First-principles data

Q: What does rev-vdW-DF2//r2SCAN+rVV10 give for the reaction O-H* + HfCp(NMe2)3 → O-Hf(C5H5)(NMe2)2* + HNMe2 (HfCp(NMe2)3 = (cyclopentadienyl)tris(dimethylamido)hafnium) at a full inhibitor layer of 2,2,6,6-tetramethyl-3,5-heptanedione (enol) (bound by Hthd + OH* → C11H19O2* + H2O; 1.4 per nm²), less one molecule per cell, on amorphous SiO$_2$ surface with an OH density of 4.1 nm⁻² (1.45 nm² of surface per supercell) (remark: not checked against measurements; from a constrained structure, not a true saddle; one patch of a glass that a learned potential made; the slab has a lower form)?
A: The transition-state energy relative to the separated reactants is -0.90 eV and the shift of the transition-state energy by the inhibitor, inhibited less uninhibited surface, each at its best site is 0.56 eV.

Q: What does r2SCAN give for hexagonal YPdIn [P-62m, No. 189] (geometry optimized at the r²SCAN level)?
A: The a-axis ρ₀λ figure of merit in the constant-mean-free-path approximation is 23.0 ×10⁻¹⁶ Ω m², the ρ₀λ product along c (constant mean free path approximation) is 9.74 ×10⁻¹⁶ Ω m² and the product of bulk resistivity and electron mean free path ρ$_{0λ}$ (constant λ, conductivity averaged over directions) is 15.8 ×10⁻¹⁶ Ω m².

Q: What does DD-r2SCAN give for Nb on Al's site in alpha-Al2O3 [R-3c] (in its lowest form at each charge) (remark: the supercell may bias an open shell's anisotropy; not checked against measurements)?
A: The lowest eigenvalue of the elastic dipole tensor in charge state 0 (positive for lattice expansion) is 16.0 eV, the middle principal value of the elastic dipole tensor P$_{ij}$ at q = 0 (positive = expands the crystal) is 19.6 eV and the largest principal value of the elastic dipole tensor in charge state 0 (positive for lattice expansion) is 19.6 eV.

Task: estimate the PBE0-D3(BJ)/SMD//B3LYP-D4 result for the aqueous cleavage of the Si-O bond of Si(CH3)(OH)2-OSiH3 (a cluster model of a low-k organosilicate) by HF with H3O⁺ (3 further explicit waters, etchant at 1 mol/L, its parts already together, associative path) (remark: this method missed its lab check; the change with temperature is unreliable).
Answer: common logarithm of the transition-state theory (TST) rate per bond per second with 1 molar pre-associated etchant at 80 °C 1.7

Task: estimate the PBE0-D3(BJ) result for gaseous TaBr4.
Answer: total dipole moment 0.00 D, orbital energy of the HOMO, ε$_{HOMO}$ -5.66 eV, calculated HOMO-LUMO gap (E$_{LUMO}$ − E$_{HOMO}$) 2.41 eV, zero-point energy (ZPE) 8.4 kJ mol⁻¹ and standard molar entropy S°_m(298 K) 417 J/(mol K)

Q: What does HSE06 + Boltzmann transport with a constant mean free path give for rhombohedral Mg$_2$Ni$_3$P [R-3m, No. 166] (geometry optimized at the r²SCAN level) (remark: not checked against measurements)?
A: The orbital MR (B ⊥ I, Bλ = 100 T nm, three-axis average) is 1.2 %, the orbital MR (B ⊥ I, Bλ = 1000 T nm, three-axis average) is 38 %, the orbital magnetoresistance with field parallel to current (average of three axes, B times mean free path = 100 T nm) is 0.79 % and the orbital magnetoresistance with field parallel to current (average of three axes, B times mean free path = 1000 T nm) is 23 %.

Q: What does r2SCAN give for an O atom (bonded to 1 In, 1 Ga and 1 Zn; 2.66 Å from the defect) at interstitial H (charge -1; as a hydroxyl; nearest metals Zn at 2.4 Å, Ga at 2.9 Å, In at 2.9 Å, In at 2.9 Å and In at 3.0 Å) in amorphous indium gallium zinc oxide with an atomic ratio of In:Ga:Zn = 2:1:1 (remark: such values missed their lab check; a learned potential made the glass; it may ionize in a larger cell; metals trap two of the electrons, and in HSE06 such forms are almost never as stable as charge +1)?
A: The C_Q(¹⁷O) is 5.61 MHz and the EFG tensor asymmetry is 0.30.

Q: What does r2SCAN give for nitrogen incorporated in place of oxygen in an amorphous oxide of In, Ga and Zn in the atomic ratio 3:2:1 (q = 0, N bound to In (2.12 Å), In (2.18 Å) and In (2.32 Å)) (remark: a learned potential made the glass)?
A: The atoms-in-molecules (AIM) charge on that nitrogen atom is -1.10 e.